{"formula": "tetragonal Hf2ZnNi3Al2", "sg": "P-4m2", "xc": "HSE06", "atomic volume [Å³/atom]": 14.4}
{"formula": "monoclinic Li2YInSeS3", "sg": "Pm", "xc": "r²SCAN", "atomic volume [Å³/atom]": 20.3}
{"formula": "monoclinic ZrSn2S4Se2", "sg": "Cm", "xc": "rev-vdW-DF2", "formation energy per atom [eV per atom]": -0.79}
{"formula": "tetragonal MoRh", "sg": "P4/mmm", "xc": "optB88-vdW", "remark": "without LO-TO splitting", "ω_max(Γ) [1/cm]": 183}
{"formula": "orthorhombic Ca2MnAg3Ge4", "sg": "C222", "xc": "HSE06", "formation energy per atom [eV per atom]": -0.33}
{"formula": "monoclinic Zn4SSeTe2", "sg": "Cm", "xc": "LDA", "atomic volume [Å³/atom]": 23.7}
{"formula": "chalcopyrite ZnGeAs2", "sg": "I-42d", "case": "+3.6% biaxial strain in the (110) plane", "xc": "GGA-PBEsol", "lowest zone-centre optic mode frequency (negative when imaginary) [1/cm]": 70.73}
{"formula": "orthorhombic lead titanium oxide", "sg": "Imma", "xc": "r²SCAN", "formation energy per atom [eV per atom]": -2.45, "experimental value": "PbTiO3 (macedonite, P4mm): formation enthalpy = -1198.7 kJ/mol (298.15 K)"}